Calculated properties

GaAs (F-43m) with O on 3.7% of the As sites (8.1×10²⁰ cm⁻³), periodic array of neutral dopants, at the undoped r2SCAN lattice, no spin-orbit coupling
functional: HSE06 on r2SCAN geometries
remark: not checked against measurements; its carriers are neither clearly free nor bound; the conduction band edge is ill-defined
E(lowest split CBM level, doped) − E_CBM(undoped): -1.478 eV
unfolded spectral weight of the lowest component of the split conduction band minimum: 28 %
energy shift on doping of the second-lowest component of the split conduction band minimum: 0.244 eV
unfolding weight of the second CBM sublevel in order of increasing energy: 65 %

InP:Ge (F-43m, N_Ge = 6.1×10²⁰ cm⁻³, 3.12% of In sites), periodic array of neutral dopants, at the undoped r2SCAN+rVV10 lattice, no spin-orbit coupling
functional: r2SCAN
remark: not checked against measurements; its carriers are neither clearly free nor bound; the conduction band edge is ill-defined
E(lowest split CBM level, doped) − E_CBM(undoped): -0.228 eV
unfolded spectral weight of the lowest component of the split conduction band minimum: 74 %
energy shift on doping of the second-lowest component of the split conduction band minimum: 0.358 eV
unfolding weight of the second CBM sublevel in order of increasing energy: 24 %